Calculated properties

| Compound | Theory | Interface dipole [eV] |
|---|---|---|
| Fddd TiSi2(111) on P3221 SiO2(01-11) | r²SCAN+rVV10 | -0.55 |
| BaTiO$_3$(100) (Amm2)/MgSe(100) (Fm$\bar{3}$m) stack | r²SCAN+rVV10 | 0.21 |
| BiClTe/GaSe van der Waals heterostructure | r²SCAN+rVV10 | 0.019 |
| Fm-3m GeTe(110) on Cmcm AgCuS(010) | r²SCAN+rVV10 | -0.62 |
| BaTiO$_3$(100) (P4mm)/MoS$_2$(0001) (P6$_3$/mmc) stack | r²SCAN+rVV10 | 0.27 |
| PtO$_2$/In2Se3-tet van der Waals heterostructure | r²SCAN+rVV10 | 0.176 |
| HgI$_2$/GaS van der Waals heterostructure | r²SCAN+rVV10 | 0.034 |
| Pnma YAlO3(001) on Ia-3 Dy2O3(110) | r²SCAN+rVV10 | 1.37 |